We ran r2SCAN on a (102)-oriented surface of tetragonal GaCo5Mn4 in P4/mmm and found that its surface energy per unit area is 2.18 J/m².
When the (110) surface of Zr3Ru in P4/mmm is calculated with r2SCAN, the surface energy per unit area is 1.69 J/m².
When the (211) surface of Sr2MnGaO5 in Ima2 is calculated with r2SCAN (remark: may be polar), the surface energy per unit area is 1.27 J/m².
We ran r2SCAN+rVV10 on a (001)-oriented surface of orthorhombic BaP4Te2 in Pnma and found that its surface energy per unit area is 0.48 J/m².
We ran r2SCAN+rVV10 on a (101)-oriented surface of orthorhombic Bi5Ba3 in Fdd2 and found that its surface energy per unit area is 0.52 J/m².
When a (11-20)-oriented surface of rhombohedral ordered In0.5Ga0.5As0.5P0.5 in R3m is calculated with r2SCAN, the surface energy per unit area is 0.55 J/m².
We ran r2SCAN on the (110) surface of Ir2ZrSi in Pnma and found that its surface energy per unit area is 1.98 J/m².
When a (041)-oriented surface of orthorhombic In3Au3Pd2 in Pbam is calculated with r2SCAN+rVV10, the surface energy per unit area is 1.04 J/m².
When the (100) surface of Zr2Ir in I4/mcm is calculated with r2SCAN, the surface energy per unit area is 1.96 J/m².
We ran r2SCAN on a (211)-oriented surface of orthorhombic InCd2Sr in Amm2 and found that its surface energy per unit area is 0.68 J/m².
We ran r2SCAN on a (110)-oriented surface of orthorhombic Zr3O3N2 in Cmcm and found that its surface energy per unit area is 1.10 J/m².
We ran r2SCAN on a (111)-oriented surface of CsCl-type RhSm and found that its surface energy per unit area is 1.31 J/m².
We ran r2SCAN on a (100)-oriented surface of monoclinic SnZnCu2Te2Se2 in C2 and found that its surface energy per unit area is 0.31 J/m².
We ran r2SCAN on a (0001)-oriented surface of rhombohedral SnCa3Se4 in R-3m and found that its surface energy per unit area is 0.23 J/m².
We ran r2SCAN on a (311)-oriented surface of cubic ordered Mg0.5Cd0.5Ag in Fm-3m and found that its surface energy per unit area is 1.04 J/m².
We ran r2SCAN on a (100)-oriented surface of monoclinic PbKBP2O8 in Cc (remark: perhaps lowered by a distortion) and found that its surface energy per unit area is 0.55 J/m².
We ran r2SCAN on the (211) surface of BeRh2O4 in Pnma (remark: may be polar) and found that its surface energy per unit area is 2.10 J/m².
We ran r2SCAN+rVV10 on a (11-21)-oriented surface of trigonal Mo4Nb3Ti2 in P-3m1 and found that its surface energy per unit area is 2.96 J/m².
When the (0001) surface of RbSc3Te4 in P63/mmc is calculated with r2SCAN+rVV10, the surface energy per unit area is 0.50 J/m².
When a (31-3)-oriented surface of monoclinic ordered Sc0.25Al0.75N in Cm is calculated with r2SCAN, the surface energy per unit area is 1.93 J/m².
When the (110) surface of CaCu3Fe2Sb2O12 in Pn-3 is calculated with r2SCAN+U+rVV10, the surface energy per unit area is 1.71 J/m².
We ran r2SCAN on a (11-20)-oriented surface of rhombohedral tricalcium uranate (Ca3UO6) in R-3 (alternative termination) and found that its surface energy per unit area is 1.10 J/m².
When a (10-11)-oriented surface of hexagonal SnIrMg2 in P63/mmc is calculated with r2SCAN, the surface energy per unit area is 1.21 J/m².
We ran r2SCAN on a (101)-oriented surface of orthorhombic GaPdBa in Pnma and found that its surface energy per unit area is 0.48 J/m².
We ran r2SCAN on a (310)-oriented surface of spinel Sc2ZnSe4 and found that its surface energy per unit area is 0.64 J/m².
We ran r2SCAN on a (213)-oriented surface of tetragonal Tl2SeBr6 in I4/m and found that its surface energy per unit area is 0.09 J/m².
We ran r2SCAN on a (010)-oriented surface of triclinic WSrN3 in P1 (remark: may be polar) and found that its surface energy per unit area is 1.22 J/m².
We ran r2SCAN on the (110) surface of fluorite-type SrCl2 in Fm-3m and found that its surface energy per unit area is 0.30 J/m².
We ran r2SCAN on a (210)-oriented surface of cubic Ir3ScB in Pm-3m and found that its surface energy per unit area is 2.38 J/m².
When the (211) surface of Sr2CaBN3 in P4/mmm is calculated with r2SCAN, the surface energy per unit area is 0.78 J/m².
We ran r2SCAN on the (31-2) surface of Co3Ni8 in C2/m and found that its surface energy per unit area is 2.20 J/m².
When a (110)-oriented surface of orthorhombic PtEr3 in Pnma is calculated with r2SCAN, the surface energy per unit area is 1.24 J/m².